First-principles data

1. Ca2LaAl9 (space group R-3m), Sr substituting for La, 1 in 4: vdW-DF3-opt2 D(E) averaged from about 0.4 eV below to about 0.4 eV above E$_F$ 0.442 states/eV per atom
2. Mn$_2$WMoV$_{12}$ (space group I4/mmm): DFT (r2SCAN) D(E) averaged from about 0.4 eV below to about 0.4 eV above E$_F$ 1.192 states/eV per atom, mixing enthalpy with respect to P4/mmm V$_6$MoMn and P4/mmm V$_6$WMn -0.304 meV atom⁻¹
3. C11b Cr2Al (space group I4/mmm), Lu substituting for Cr, 1 in 18: rVV10 D(E) averaged from about 0.4 eV below to about 0.4 eV above E$_F$ 0.848 states/eV per atom
4. Sn$_2$IrRhBa (space group F222): DFT (r2SCAN) D(E) averaged from about 0.4 eV below to about 0.4 eV above E$_F$ 0.435 states/eV per atom
5. Fe$_3$VTa$_2$ (space group R$\bar{3}$m), Zr-on-vanadium substitution (Zr$_{V}$), 1 in every 4 substituted: DFT (r2SCAN) (remark: doubtful) D(E) averaged from about 0.4 eV below to about 0.4 eV above E$_F$ 0.806 states/eV per atom, spin polarization P close to the Fermi level 18.69 %, net spin magnetization integrated over the cell 22.86 Bohr magnetons, maximum local spin moment 2.386 Bohr magnetons
6. Zr2AuAg (space group P4mm): HISS D(E) averaged from about 0.4 eV below to about 0.4 eV above E$_F$ 0.414 states/eV per atom
7. L12 FeNi$_3$, Ge-on-Ni substitution (GeNi), 1 in every 24 substituted: WC D(E) averaged from about 0.4 eV below to about 0.4 eV above E$_F$ 0.897 states/eV per atom, spin polarization P close to the Fermi level -61.01 %, maximum local spin moment 2.876 Bohr magnetons
8. ordered Mg$_{0.625}$Zn$_{0.375}$ (space group P6$_3$/mcm), Ni-on-Zn substitution (NiZn), 1 in every 12 substituted: DFT (r2SCAN) D(E) averaged from about 0.4 eV below to about 0.4 eV above E$_F$ 0.314 states/eV per atom
9. Zr3Ta4C7 (space group C2/m): optB88-vdW D(E) averaged from about 0.4 eV below to about 0.4 eV above E$_F$ 0.274 states/eV per atom
10. Fe$_4$Mo (space group I4/m), neutral Fe-site vacancy (VFe), 25 atoms/cell: DFT (PBEsol) D(E) averaged from about 0.4 eV below to about 0.4 eV above E$_F$ 0.892 states/eV per atom, spin polarization P close to the Fermi level 0.42 %, net spin magnetization integrated over the cell 37.61 Bohr magnetons, maximum local spin moment 2.226 Bohr magnetons
11. ilmenite-type MnCoO$_3$, vanadium-on-Mn substitution, 1 in every 8 substituted: DFT (PBEsol) D(E) averaged from about 0.4 eV below to about 0.4 eV above E$_F$ 0.524 states/eV per atom, spin polarization P close to the Fermi level -83.81 %, net spin magnetization integrated over the cell 2 Bohr magnetons, maximum local spin moment 2.357 Bohr magnetons
12. HfZr4N5 (space group I4/mmm), Nb substituting for Zr (site 2 of 2), 25% Nb: LAK (remark: doubtful: the average over energy may be far from the value at the Fermi level itself, and can even change the other way) D(E) averaged from about 0.4 eV below to about 0.4 eV above E$_F$ 0.318 states/eV per atom